First-principles data

r2SCAN run on tetragonal AlTi7N8 (P4/mmm, tetragonal) finished: minimum plasma frequency over polarization directions = 2.52 eV, ratio of the second-largest to the largest principal plasma energy = 1, solar absorption efficiency of a flat surface = 27 %, luminous transmittance in daylight (10 nm film) = 73 %, plasmonic quality factor −ε1/ε2 at 800 nm = 5.36, reflectivity at 800 nm = 93 %
r2SCAN run on monoclinic LuHO (P2_1/c, monoclinic) finished: shear elastic modulus = 52 GPa, modulus of elasticity = 133 GPa
r2SCAN+DMFT at 600 K with no U on the anions, paramagnetic, at long wavelengths run on orthorhombic Cr2O3 (Pbca, orthorhombic) finished: static electronic refractive index (DFT+DMFT) = 2.52 [measured: Cr2O3 (R-3c): refractive index = 2.5 (at 589.3 nm, 293 K)]
r2SCAN run on monoclinic LuZr2NbO8 (C2, monoclinic) finished: calculated minimum direct band gap = 4.17 eV
phonons at Γ and the response to a field (r2SCAN+rVV10) run on orthorhombic ordered GeAs1.5P0.5 (Pmm2, orthorhombic), temperature: 900, bands: hse06, carriers: holes, doping: 19 finished: static relative permittivity supplied to AMSET = 12.9, effective polar phonon energy = 26 meV
r2SCAN+rVV10 run on orthorhombic TlGeTe2 (Pbam, orthorhombic), (120) face finished: surface energy γ = 0.3 J/m²
r2SCAN+rVV10 run on hexagonal CsMo3S3 (P6_3/m, hexagonal), (13-40) face finished: surface energy γ = 0.4 J/m²
r2SCAN+rVV10 run on beta-Mg3As2 (P-3m1, trigonal) finished: shear elastic modulus = 28 GPa, modulus of elasticity = 73 GPa
r2SCAN+rVV10 run on rhombohedral MgGa2As2Se4 (R-3m, rhombohedral) finished: shear elastic modulus = 21 GPa, modulus of elasticity = 53 GPa
r2SCAN run on hexagonal Ca3Mg6Ge2Si3 (P6_3/m, hexagonal), (20-23) face (remark: may be polar) finished: surface energy γ = 1.0 J/m²
r2SCAN run on RuVO4 (Pc) finished: formation enthalpy = -1.9 eV atom⁻¹
r2SCAN+rVV10 run on Zr2S3 (R-3m) finished: formation enthalpy = -1.8 eV atom⁻¹
Boltzmann equation in PET-MAD, on a structure that the potential relaxed and DFT didn't, with Li's mass set to 23 run on monoclinic LiCuO2 (C2/m, monoclinic), temperature: 300, mass of: Li, mass: 23.0 finished: proportion of lattice thermal conductivity due to intermode tunnelling at 300 K (Boltzmann transport, ML interatomic potential, modified mass for one element) = 3.55 %, four-phonon scattering fraction for heat-carrying phonons at 300 K (BTE, MLIP, one element's mass changed) = 26.0 %, phonon mean free path at 50% cumulative lattice thermal conductivity at 300 K (BTE, machine-learning potential, one element's mass changed) = 8.6 nm, a-axis lattice thermal conductivity at 300 K (BTE, machine-learned potential, atomic mass of one element modified) = 3.38 W/(m K), lattice thermal conductivity along the b axis at 300 K from the Boltzmann transport equation using a machine-learning potential with the atomic mass of one element changed = 21.16 W/(m K), κ_lat,c (300 K, BTE, ML potential, mass substitution on one element) = 4.36 W/(m K)
r2SCAN run on tetragonal ordered Cs1.5Rb0.5PbSi (I-4c2, tetragonal) finished: average volume per atom = 43 Å³/atom
r2SCAN run on rhombohedral KNa2AlF6 (R3, rhombohedral) finished: density ρ = 2.97 g/cc, formation energy with respect to competing phases = 27 meV atom⁻¹, E_coh per atom = 4.60 eV atom⁻¹
r2SCAN run on rhombohedral Sc6ZrN7 (R-3, rhombohedral), anion: N finished: hydrolysis energy (forming NH3) = -1.49 eV per H₂O
r2SCAN+rVV10 run on monoclinic LiIn3GaP3TeS (P2, monoclinic) finished: formation enthalpy = -0.6 eV atom⁻¹
HSE06 run on orthorhombic BeSiN2 (Pmc2_1, orthorhombic) finished: net magnetic moment μ = 0.0 μ_B/atom
r2SCAN+rVV10 run on monoclinic BiRh2AsTe2 (P2_1, monoclinic) finished: average volume per atom = 22 Å³/atom
r2SCAN+rVV10 run on tetragonal Li2PbSiTe4 (I-42m, tetragonal), (211) face finished: surface energy γ = 0.4 J/m²
r2SCAN run on orthorhombic Ti2MoSi (Ama2, orthorhombic), (011) face finished: surface energy γ = 2.1 J/m²
the Boltzmann equation for a metal (r2SCAN, scaled by Ziman's formula, with PBEsol's spin-orbit correction) run on tetragonal Pd5Ag2Au5 (P-4m2, tetragonal), spin-orbit: if heavy finished: phonon-limited resistivity at 77 K from the Ziman formula (r2SCAN, including any spin-orbit correction) = 0.74 μΩ·cm
r2SCAN run on schafarzikite-type ZnSb2O4, temperature: 300 finished: phonon thermal conductivity κph in the direction where it is highest, from the Boltzmann equation with r2SCAN at 300 K = 2.67 W/(m K), mean κ_lat at 300 K with no phonon–isotope scattering (r2SCAN phonon BTE) = 1.92 W/(m K), four-phonon contribution to the total scattering rate of heat-carrying phonons at 300 K (BTE, r2SCAN) = 27.4 %, thermal-conductivity-weighted median phonon mean free path at 300 K from r2SCAN BTE calculations = 5.3 nm, BTE-calculated LTC along the a axis at 300 K using r2SCAN = 1.51 W/(m K), lattice thermal cond. κ_latt ∥ b (T = 300 K, r2SCAN, Boltzmann eq.) = 1.51 W/(m K)
r2SCAN run on Cu3Ga (Pm-3m) finished: formation enthalpy = -0.1 eV atom⁻¹
r2SCAN+U run on monoclinic HgV2O6 (C2/m, monoclinic) finished: formation enthalpy = -1.9 eV atom⁻¹
r2SCAN run on orthorhombic Ni2FeO4 (Cmmm, orthorhombic) finished: max. atomic moment = 1.79 μ_B, magnetization = 0.00 T, energy change from FM to the most stable non-FM ordering = -136 meV per magnetic atom
Boltzmann equation in PET-MAD, on a structure that the potential relaxed and DFT didn't run on cubic ordered K3.5Na0.5PbGe3 (Pa-3, cubic), temperature: 300 finished: off-diagonal fraction κOD/κL at 300 K (phonon Boltzmann transport, MLFF) = 64.34 %, 4ph share of the total scattering rate of heat-carrying phonons at 300 K (phonon BTE with an ML potential) = 4.7 %, cutoff MFP giving half of the total lattice thermal conductivity at 300 K by the BTE with a machine-learned force field = 5.0 nm, κph(300 K) along a from Boltzmann transport with a machine-learned force field = 0.19 W/(m K), κ_lat along the b axis at 300 K from the phonon Boltzmann equation with a machine-learned potential = 0.19 W/(m K), c-axis phonon thermal conductivity κph at T = 300 K (Boltzmann transport equation, MLFF) = 0.19 W/(m K)
r2SCAN run on tetragonal CsBa5Ru2H12OF (P4/m, tetragonal) finished: net magnetic moment μ = 0.0 μ_B/atom
r2SCAN run on orthorhombic NaPbMgInSe4 (Imma, orthorhombic) finished: compression modulus = 55 GPa
r2SCAN run on tetragonal MgO2 (I4/mcm, tetragonal) finished: average volume per atom = 9 Å³/atom
r2SCAN+rVV10 run on γ-SnF2 finished: density ρ = 4.99 g/cc, formation energy with respect to competing phases = 16 meV atom⁻¹, E_coh per atom = 4.14 eV atom⁻¹ [measured: SnF2 (C2/c): cohesive energy = 3.81 eV per atom (heats of formation); SnF2 (monoclinic, C2/c): density = 4.875 g/cm³ (single crystal, 293 K, X-ray)]
r2SCAN run on rhombohedral Ca3LaTa4C2N6 (R-3m, rhombohedral) finished: width of the photon-energy range with indefinite permittivity = 0.00 eV, C* (CIE L*C*h) = 12, CIELAB lightness = 69, CIELAB red–green component = -3, b* = 12, minimum plasma frequency over polarization directions = 3.53 eV